We ran r²SCAN on NbCoGe in F4̄3m, cubic and found that its formation energy is -0.52 eV/atom.

When SiAsS in Pnna, orthorhombic (anion: S) is calculated with HSE06+D3, the energy of hydrolysis to H2S is -1.21 eV per H₂O.

We ran DD-r²SCANH on B2ONH in C2/m and found that its calculated band gap is 8.15 eV.

We ran r²SCAN on Sr3CdB8S16 in P2 and found that its formation energy is -0.95 eV/atom.